Calculated properties

At the rev-vdW-DF2 level, Ti(HI)NI2 adsorbed on N/Ti-terminated TiN(100) (remark: a bond is so stretched that an adsorbate may be little more than its pieces) shows a net Bader charge of the adsorbate of -0.70 e, a Δφ on adsorption at 1.07 nm² per adsorbate of 0.91 eV and an upper end of the adsorbate's harmonic vibrational spectrum of 2050 cm⁻¹.
According to LAK on r2SCAN geometries, an O atom (bonded to 3 In and 1 Zn; 2.90 Å from the defect) at an O vacancy holding one H (charge +1; as H on metal; the missing O was bonded to 1 In, 1 Ga and 2 Zn; nearest metals Zn at 1.8 Å, Zn at 2.1 Å, In at 2.5 Å, Ga at 2.9 Å and Zn at 3.4 Å) in amorphous In-Ga-Zn oxide (In:Ga:Zn = 4:2:3) (remark: such values missed their lab check; a learned potential made the glass) has a ¹⁷O QCC (C_Q) of 3.03 MHz.
According to HISS, interstitial O in alpha-Al2O3 (R-3c) (net spin 1 μB at charge +1 and 0 μB at charge 0) (remark: such values missed their lab check) has an emission FWHM at 0 K for electron capture in charge state +1 of 0.51 eV.
According to ωB97M-V/C-PCM//B3LYP-D4, aqueous-phase Si–O hydrolysis of Si(OH)3-OGe(OH)3, a cluster mimicking the oxide on SiGe, with H3O⁺ as the acid (microsolvated by 3 extra waters, 1 mol/L etchant, associative route) (remark: this method missed its lab check; probably too high, as the hydronium must stay beside the bond) has an effective activation Gibbs energy at 25 °C (maximum rise above the lowest preceding minimum, reactants included) of 92.3 kJ/mol and a decadic logarithm of the Eyring–Polanyi rate per bond in s⁻¹ at 25 °C with etchant at 1 mol dm⁻³ of -3.4.